Calculated properties

Within HSE06 ΔSCF on r2SCAN+rVV10 geometries, a Co atom (in a molecule with no bond to the surface; bonded to 7 C) of intact adsorbed CoCp(CO)2 on amorphous InGaZnO4 with 6.9 OH groups/nm² (surface coverage 0.86 nm⁻²) (remark: its lab check passed, but had no case like this; one small patch, and a learned potential made the glass; the surface is metastable, as it has a lower form; its calibration, in a metal, may not carry over; less sure for a transition metal in a compound) is found to have a binding energy Eb of the cobalt 2p3/2 level with respect to the vacuum level of the surface without adsorbates (calibrated to one measured line) of 786.20 eV.